Computed values

At the AM05 level, CaCu₂GaSi in I4mm shows a formation energy from the elements of -0.36 eV per atom. According to PET-MAD-S 1.6 (machine-learned potential), KInAg₂F₄ in Pm has a formation energy from the elements of -1.87 eV per atom. At the DFT-PBEsol level, NbV₂Rh₃ in P4/mmm shows a formation energy from the elements of -0.39 eV per atom. At the DFT-HSE06 level, CsRb₄I₅ in Immm shows a formation energy from the elements of -1.72 eV per atom. At the DFT-PBEsol level, In₂SnBi₂ in C2/m shows a formation energy from the elements of 0.03 eV per atom. According to BEEF-vdW, AgPO3 in C2/m has a formation energy from the elements of -1.32 eV per atom. According to PET-OMat-S (machine-learned potential), Na₃SrCa₂AsSb₂ in Amm2 has a formation energy from the elements of -0.81 eV per atom. According to DFT (LDA), ZnZr₃Ti₂ in P4/mmm has a formation energy from the elements of -0.05 eV per atom. According to r2SCAN-L, Pb₅Se₄Te in R3m has a formation energy from the elements of -0.51 eV per atom. At the optB88-vdW level, Si5Ge3 in P1 shows a formation energy from the elements of 0.19 eV per atom. According to DFT-r2SCAN, Fe₃Pt₆MnNi₂ in C2/m (remark: not the ground state) has a formation energy from the elements of -0.35 eV per atom. According to GAM, NaAg2Cl3 in Immm has a formation energy from the elements of -0.95 eV per atom. According to MS1, PbCd₃S₄ in I-42m has a formation energy from the elements of -0.53 eV per atom. At the DFT-HSE06 level, LaYPd2 in Fm-3m (remark: doubtful: it includes the strain energy of another functional's geometry) shows a formation energy from the elements of -0.93 eV per atom. According to revTPSS, CoPtSi in F-43m has a formation energy from the elements of -0.51 eV per atom. According to rVV10, GaB2N2As in P3m1 has a formation energy from the elements of -0.05 eV per atom. According to DFT-PBEsol, Na3InI6 in R-3 has a formation energy from the elements of -1.10 eV per atom. According to DFT-r2SCAN, alpha-RbN₃ in I4/mcm has a formation energy from the elements of -0.19 eV per atom. Experimentally, RbN3 (I4/mcm) has a formation enthalpy of -0.42 kJ/mol (298 K). According to HSE06+D3(BJ), Ga₂Al₂Te₃S₃ in Cm has a formation energy from the elements of -0.73 eV per atom. According to PET-MAD-S 1.6+D3(BJ) (machine-learned potential), Cs2MgH4 in I4/mmm has a formation energy from the elements of -0.34 eV per atom. According to DFT-r2SCAN, K₂CsI₂Br in Immm has a formation energy from the elements of -1.91 eV per atom. According to optB88-vdW, SrKTlO2 in C2/m (remark: doubtful: it includes the strain energy of another functional's geometry) has a formation energy from the elements of -1.96 eV per atom. At the DFT-HSE06 level, In₅NP₃As in Imm2 (remark: doubtful: it includes the strain energy of another functional's geometry) shows a formation energy from the elements of -0.16 eV per atom. According to DFT-r2SCAN, Hf₃TiGa₄Sb₄ in I4mm has a formation energy from the elements of -0.36 eV per atom. According to DFT-PBEsol, Ga5In3Sb8 in P3m1 has a formation energy from the elements of -0.07 eV per atom. At the WC level, Tl₂CuSbS₄ in I-42m shows a formation energy from the elements of -0.12 eV per atom. According to DFT-PBEsol, SnInSeS in R3m has a formation energy from the elements of -0.36 eV per atom. At the DFT-r2SCAN level, PtTiGa in P6₃/mmc shows a formation energy from the elements of -0.52 eV per atom. At the DFT-PBEsol level, BaK₂HfSe₃S in P1 shows a formation energy from the elements of -1.49 eV per atom. At the DFT-PBEsol level, HgBe₃Se₃Te in P3m1 shows a formation energy from the elements of -0.45 eV per atom. At the DFT-r2SCAN level, PtPd₂Li in P4/mmm shows a formation energy from the elements of -0.33 eV per atom. According to SevenNet-l3i5 (machine-learned potential), TaPtRhZn in I-4m2 has a formation energy from the elements of -0.57 eV per atom.